LDA + Kubo-Greenwood on PBEsol geometries run on aluminum (space group Fm-3m), randomly distributed substitutional Pt on Al sites, concentration of 12.0 per 100 host sites, no thermal vibrations, isotropic average finished: residual resistivity = 33.7 μΩ cm, residual resistivity per defect concentration = 2.8 μΩ cm per % of sites
LDA run on w-Zn0.67Mg0.33O:Ca with Ca at 16.7% of cation sites, zero stress, one Zn24Mg16Ca8O48 special quasirandom structure (SQS), single-domain (remark: not checked against measurements) finished: piezoelectric constant e33 = 1.86 C/m², piezoelectric constant e31 = -0.65 C/m², piezoelectric constant e15 = -0.44 C/m², piezoelectric constant e31,f of a clamped film = -2.10 C/m²